Crystal	Case	Functional	Remark	Lu segregation energy relative to the film center, negative when favorable [eV per Lu]
isolated slab with 6 metal-atom layers built from bulk P42/nmc ZrO2 in the (101) orientation	orientation given for a 3.6 × 3.6 × 5.2 Å bulk cell, uncapped, lutetium doping in the second cation plane, 2 Lu in place of Zr with 1 oxygen vacancy per 45 Å² cell	PBEsol on r²SCAN+rVV10 geometries	the same calculation in r2SCAN+rVV10 missed its lab check; the doped film is only metastable with the dopants in the middle	-0.417